DFT results

compound	symmetry	case	method	remark	result
EtOH adsorbed on bare rutile TiO2(110)	-	coverage 0.87 per nm², intact	HSE06-D3//r²SCAN+rVV10	depends on the slab's thickness	ΔE_ads (negative means binding) -1.46 eV
Mo (molybdenum)	No. 229	impurity-diffusion jump of one titanium atom into a neighboring molybdenum vacancy, hop length 2.73 Å, hop vector (0.5, 0.5, 0.5) in units of the lattice vectors a, b, c	RPBE	not checked against measurements	saddle-point energy relative to the initial state 1.06 eV
bare Co(0001) surface	-	reaction C4H9S* → C4H8 + SH* at a full inhibitor layer of butanethiol (bound by BuSH → C4H9S* + ½ H2; 6.1 per nm²), 1.47 nm² surface unit cell	r²SCAN+rVV10	this method missed its lab check on layers' densities and losses; a higher saddle may lie on the way	activation barrier 2.20 eV
one absorbed water molecule (undissociated or split into a hydroxyl pair) in an amorphous oxide with cation ratio In:Ga:Zn = 2:1:2	-	at a site beside a void where it rests at charge 0 as two hydroxyls, with O bonded to Zn at 2.09 Å, In at 2.25 Å, In at 2.29 Å, and O bonded to Zn at 1.95 Å, In at 2.30 Å	DFT-r2SCAN	a learned potential made the glass; not checked against measurements, and a related check on crystals missed; one site in one model	reaction energy for dissociation of the molecule into two hydroxyls -0.23 eV
5-layer stack of WS2 in AbA BcB CaC BcB AbA stacking	-	stacking written from the bottom layer up, anion sites capitalized	r²SCAN+rVV10	not checked against measurements	CB edge position (0.53 of the way from the zone centre to K) vs. top vacuum level -3.994 eV; layer-resolved CBM weight (layer 1, numbered bottom to top) 14 %; layer-resolved CBM weight (layer 2, numbered bottom to top) 24 %; layer-resolved CBM weight (layer 3, numbered bottom to top) 23 %; layer-resolved CBM weight (layer 4, numbered bottom to top) 24 %; layer-resolved CBM weight (layer 5, numbered bottom to top) 14 %
AuAl2	Fm-3m	C trapped at a vacancy of Au, C next to 6 Al, including the vacancy's formation, C taken from diamond, removed Au referred to the pure element	RPBE on rescaled r²SCAN geometries	not checked against measurements	energy of solution ΔE_sol (ZPE not included) 3.58 eV
adsorption system of SiH₄ on hydroxylated HfO₂(1̄11) (monoclinic phase), 2.3 terminal and 2.3 bridging OH nm^-2	-	0.76 intact molecules per nm²	r²SCAN+rVV10	-	E_def,surf 0.75 eV; adsorbate distortion energy 2.01 eV; adsorbate-surface interaction energy E_int at the adsorbed geometry -3.33 eV; non-local dispersion part of the adsorption energy -0.26 eV; zero-point vibrational energy difference upon adsorption 0.11 eV; highest normal-mode wavenumber of the adsorbate in the harmonic approximation 2256 cm^-1
amorphous SiC:H dielectric whose H atomic fraction is 42% (represented by Si₄₀C₄₄H₆₀)	-	reaction Si-C + H2 → Si-H + H-C of one molecule with one Si-C bond, at one 1.94 Å bond picked for a low transition state, with the attacked Si bonded to 3 C and 1 Si, and the leaving C to 1 H and 3 Si at angles of 105°, 111° and 112° to the bond, in the product	r²SCAN+rVV10	the glass is a bond-switching model	r(Si_attacked–C_leaving) 2.96 Å; Si···H separation of the attacked centre and the guest molecule's attacking atom 1.47 Å; distance of the transferred hydrogen from the incoming molecule's attacking hydrogen 1.86 Å; C(leaving)–H(transferred) distance 1.09 Å
bare Ru(0001) surface	-	reaction Ru(dmbd)(CO)3 → Ru(dmbd)(CO)2* + CO* (Ru(dmbd)(CO)3 = tricarbonyl(2,3-dimethylbutadiene)ruthenium) at a full inhibitor layer of aniline (bound by aniline → C6H6N* + ½ H2; 1.9 per nm²), less one molecule per cell,, supercell area 1.57 nm², p_gas = 10 Pa	transition-state theory on r²SCAN+rVV10	not checked against measurements; an upper limit; with estimated vibrations	log10 of the reaction probability per surface collision at 250 °C 0.0
IrAl	Pm-3m	Cu on Ir's site	LAK + defect scattering theory	not checked against measurements; spin-orbit coupling would change it	Δρ0/c in the dilute limit 5.06 μΩ cm per at.%
amorphous Si₃N₄, surface groups: 4.3 NH₂/nm² + 4.3 NH/nm²	-	RuO4 adsorbed on a full inhibitor layer of butyltrihydroxysilane (bound by Si(nBu)(OH)3 + NH2* → SiC4H11O3* + NH3; 3.4 per nm²), less one molecule per cell,, 1.16 nm² surface unit cell	r²SCAN+rVV10	not checked against measurements; one patch of a glass that a learned potential made; the reference layer relaxed to a lower form; the slab has a lower form	adsorption energy for molecular (undissociated) adsorption, negative if favourable -0.84 eV
Si(100)-2×1 surface saturated with H–Si–Si–OH dimers, all oriented the same way within a row	-	C atom (in C2H4O2; bonded to 2 O and C, and to Si of the surface) of reacted acetic acid (inserted into a surface Si-Si bond), adsorbed at a surface density of 0.85 × 10¹⁴ per cm²	r²SCAN on r²SCAN+rVV10 geometries	other products may be lower	C Bader charge (ground state) 0.45 e; Q_Bader of C (final state, incl. core-hole charge) -0.26 e; gain in QTAIM electron population of the adsorbate due to the core hole (exaggerates the charge transfer) 0.37
low-density a-InGaZnO₄ model with ρ = 5.53 g·cm⁻³	-	O atom (bonded to 2 Ga and 1 Zn; 3.85 Å from the defect) at an O vacancy holding one H (charge +1; as H on metal; the missing O was bonded to 1 In, 1 Ga and 1 Zn; nearest metals Zn at 1.9 Å, In at 2.1 Å, Ga at 2.7 Å, Zn at 3.4 Å and Zn at 3.4 Å)	LAK on r²SCAN geometries	such values missed their lab check; a learned potential made the glass; includes a lasting rearrangement of the glass	¹⁷O quadrupolar coupling constant C_Q 4.88 MHz
O transfer to the surface (MoO₂Cl₂* → MoOCl₂* + O*) on the Si-terminated (112) slab of tetragonal MoSi₂ with a preadsorbed Cl layer of 4.8 atoms nm⁻²	-	1.24 nm² surface supercell	r²SCAN+rVV10//rev-vdW-DF2	the same calculation in rev-vdW-DF2 missed its lab check on clean surfaces' barriers; the saddle has no imaginary mode on a rigid slab; the surface itself rearranges; the layer rearranges into a higher form than its reference, and a lower one may exist	Ea,app (from the gas-phase reactant) -2.25 eV; ΔETS relative to the clean surface (gas-phase reference for both) 0.82 eV
hydrogenated amorphous SiCN with 39 atomic percent hydrogen (simulated as Si₃₆N₂₂C₂₈H₅₄)	-	reaction Si-C + H2S → Si-SH + H-C of one molecule with one Si-C bond, one typical bond, r = 1.9 Å, θ(Si–C–X) = 104°/110°/121°, nearest neighbors of attacked Si: 1 N and 3 C, of leaving C: 1 H and 3 Si	PBE0-D3(BJ) on r²SCAN+rVV10 geometries	barely checked against measurements; the glass is a bond-switching model; probably about 0.2 eV too low, to judge by coupled cluster on molecules	TS energy (relative to the isolated molecule and bare glass) 2.75 eV; E_act with respect to the molecule's most favorable state next to the bond 2.01 eV
the gas-phase reaction CH3N(CH3)CH2C(CH3)O → CH3N(CH2)CH3 + CH3CO	-	-	a collision-limit estimate on PBE0-D3(BJ) with Lindemann falloff	not checked against measurements	upper bound on the rate constant as log10(k/s⁻¹), 300 °C, 100 Pa N₂ -7.0
diamond-cubic germanium	-	Ag_Ge defect, total magnetization (μB): 1 for q = -2, 0 for q = -3	HISS	such values missed their lab check	PL band width W(0 K) for hole capture by the -3 state 0.08 eV
dissociation of adsorbed (CH₃)₃CNH into (CH₃)₃CN* and H* on Si-terminated t-WSi₂(112) (tetragonal)	-	-	RPBE//rev-vdW-DF2	not checked against measurements	reaction energy with each species adsorbed separately 0.34 eV
N in place of one Ta atom 3.3 Å below the Si-terminated TaSi2(10-12) surface	-	N relaxes off the site	BEEF-vdW on rescaled rev-vdW-DF2 geometries	the same calculation in rev-vdW-DF2 missed its lab check on pure metals	N-on-Ta defect formation energy E_f (chemical potentials: gas-phase NH₃ − 3/2 H₂ for N, elemental solid for Ta) 4.42 eV; segregation energy E_seg with respect to the same type of site at a depth of 4.2 Å (negative if this site is favoured) -0.74 eV
CH₃CH(CH₃)NC(CH₃)NC(CH₂)CH₃ on Ni-terminated delta-Ni₂Si(100) (axes b < a < c)	-	-	rev-vdW-DF2	-	minimum bond length from adsorbed-species carbon to surface nickel 2.07 Å; minimum bond length from adsorbed-species nitrogen to surface silicon 1.83 Å; minimum bond length from adsorbed-species nitrogen to surface nickel 1.92 Å; longest intra-adsorbate C-C bond length 1.53 Å; length of the longest C-N bond within the adsorbed species 1.48 Å
aqueous reaction H3PO4 + Zn(OH)(OSn(OH)3)(H2O)2 → Sn(OH)3(OP(O)(OH)2) + Zn(OH)2(H2O)2	-	non-ionized species at 1 mol·L⁻¹ in pure water, solvent not modeled explicitly	ωB97M-V/SMD//B3LYP-D4	checked against only a few measurements	change in Gibbs energy on reaction at 25 °C -5.5 kJ mol⁻¹; ΔE_elec of reaction 14.5 kJ mol⁻¹
peroxo species hosting self-trapped holes (charge state +2) in the amorphous phase of Ga₂O₃	-	within a few Å of an O site at EV, initial d(O–Ga) = 1.81, 1.90, 1.94 Å	DFT-r2SCAN	a learned potential made the glass; not checked against measurements, and a related check on crystals missed; one site in one model; includes a lasting rearrangement of the glass	E_CBM - E(2+/0) 2.43 eV; E(2+/0) - E_VBM 0.08 eV
NaTl-type lithium aluminide	-	single-crystalline, (001) top surface, I ∥ [110], specularity parameter p = 0 at all surfaces	r²SCAN + a Boltzmann size-effect model	not checked against measurements; its bulk resistivity comes from a calculation that missed its lab check	line resistivity at 295 K (5 nm CD, aspect ratio 1) 120 μΩ-cm; line resistivity at 295 K (10 nm CD, aspect ratio 1) 80.9 μΩ-cm; line resistivity at 295 K (20 nm CD, aspect ratio 1) 60.0 μΩ-cm
gaseous CrO2HEt	-	name: ethylhydridodioxochromium	binary-encounter-Bethe (BEB) theory on Hartree-Fock orbitals with an ωB97M-V threshold	not checked against measurements; its ionization threshold is unsure; Hartree-Fock's electronic state may differ from DFT's	total ionisation cross section σ_ion for 100 eV electrons 10.9 Å²; total ionisation cross section σ_ion for 200 eV electrons 9.26 Å²; total ionisation cross section σ_ion for 500 eV electrons 5.77 Å²; total ionisation cross section σ_ion for 1000 eV electrons 3.59 Å²